Crystal	Symmetry	System	Functional	Remark	Result
copper	Fm-3m	cleavage fracture on a (111) plane decorated with Sn_Cu substitutional defects, 2.01 Sn atoms/nm² (1 per 9 primitive in-plane cells), charge-neutral supercell, cleavage plane between atomic layers 2.06 Å apart, Sn in the crystal prior to cleavage	r²SCAN	-	Bader charge of Sn 0.38 e; shortest Sn-Cu distance 2.586 Å; expansion normal to the sheet 0.12 Å
Sn atom dissolved interstitially in amorphous ZrO<sub>2</sub>	-	charge state q = +3, lowest-energy site per supercell, averaged over supercells	r²SCAN	a learned potential made the glass	Bader charge of Sn 1.98 e; net spin moment 1 μB
tantalum(III) nitride	P-6m2	Sn<sub>Ta</sub> center	r²SCAN	-	Bader charge of Sn 1.13 e; magnetic moment of Sn 0 μB; relaxation volume 4.6 Å³; shortest Sn-N distance 2.36 Å; shortest Sn-Ta distance 2.91 Å
monoclinic hafnium dioxide	P2<sub>1</sub>/c	N<sub>O</sub>-Sn<sub>Hf</sub> complex, charge +1, on the O site with 3 Hf at 2.04 to 2.14 Å, atom: Sn with 6 O at 2.05 to 2.53 Å and 1 N at 2.11 Å, part of the defect	r²SCAN	-	Bader charge of Sn (ground state) 2.48 e
Sn atom dissolved interstitially in amorphous Hf<sub>41</sub>Si<sub>11</sub>N<sub>48</sub>	-	seeded in the largest open-volume sites and relaxed, site-averaged	r²SCAN	a learned potential made the glass	Bader charge of Sn (at rest) -0.28 e; Bader volume of Sn (at rest) 25.4 Å³; magnetic moment of Sn (at rest) 0 μB; distance from Sn to its nearest atom (at rest) 2.36 Å